Crystal, Symmetry, Functional, Result
monoclinic C4H10N4Si, "P21, No. 4", r²SCAN+rVV10, effective mass of electrons 14.00 mₑ
orthorhombic C2H5O5P, "P212121, No. 19", r²SCAN+rVV10, main component Vzz of the EFG tensor at P -2.73 ×10²¹ V/m²; EFG asymmetry (P) 0.77
cubic LiZrRhGe, "F-43m, No. 216", r2SCAN, energy offset between the first and second valence bands 0.00 eV
CoPt2Zn8, Immm, r2SCAN, ρλ along the worst axis 22.7 ×10⁻¹⁶ Ω m²
C16H12F2N2O, P-1, r²SCAN+rVV10 shifted to the HSE06 gap, "refractive index at 589 nm in a direction 24° from the a axis 1.72; n (λ = 589 nm, E at 62° to c) 1.91; index of refraction at 589 nm along a principal axis tilted 44° from b 2.07"
tetragonal HfPtAg, "P4/nmm, No. 129", r2SCAN, ⟨q_Bader⟩(Hf) 1.85 e; ⟨q_Bader⟩(Pt) -1.29 e; ⟨q_Bader⟩(Ag) -0.55 e
rhombohedral SrCoF6, "R-3, No. 148", r²SCAN+U, B/G ratio 2.49; longitudinal sound velocity 3.08 km/s; shear-wave speed cs 1.58 km/s; mean sound velocity vm 1.77 km/s; Debye temperature (ΘD) 220 K; minimum lattice contribution to the thermal conductivity 0.61 W/m-K
SrIrGa3Al, Pmma, r2SCAN, Fermi-level density of states g(EF) in the presence of SOC 0.24 per eV per atom